Calculated properties

DFT (PBEsol) predicts that Co4PdCu in #174 (+1.6% uniaxial strain along [11-20]) has an electronic DOS in a window of about ±0.2 eV centered on the Fermi energy of 0.923 states/eV per atom, a spin polarisation of the electronic states near the Fermi level of -68.80 %, a highest spin magnetic moment among all atomic sites of 1.773 μB, a strain energy of 1.949 meV/atom and a uniaxial stress (+ tensile, − compressive) of 3.434 GPa. BEEF-vdW predicts that PrAgAl3 in I4mm (+1.5% biaxial strain in the (100) plane) has an electronic DOS in a window of about ±0.2 eV centered on the Fermi energy of 1.112 states/eV per atom, a spin polarisation of the electronic states near the Fermi level of 68.49 % and a highest spin magnetic moment among all atomic sites of 2.112 μB. TASK predicts that K3OsS4 in #139 has an electronic DOS in a window of about ±0.2 eV centered on the Fermi energy of 0.538 states/eV per atom, a spin polarisation of the electronic states near the Fermi level of 83.15 % and a highest spin magnetic moment among all atomic sites of 0.960 μB. SG4 predicts that Ti4NbGa3 in #139 has an electronic DOS in a window of about ±0.2 eV centered on the Fermi energy of 0.478 states/eV per atom.